First-principles data

| Formula | Space group | Functional | Photovoltaic efficiency limit for an absorber thickness of 100 nm [%] | Birefringence at a wavelength of 589 nm | Refractive index at a wavelength of 589 nm | Calculated blueshift of the optical absorption onset from the electronic band gap [eV] |
|---|---|---|---|---|---|---|
| tetragonal AgAlP$_{4}$Sn$_{2}$ | #82 | an independent-particle absorption spectrum (r2SCAN+rVV10, shifted to HSE06's gap) | 20.3 | 0.168 | 4.08 | 0.10 |
| SnSb2Te3I2 | R-3m | an independent-particle absorption spectrum (r2SCAN+rVV10, shifted to HSE06's gap) | 24.4 | 1.095 | 4.99 | 0.15 |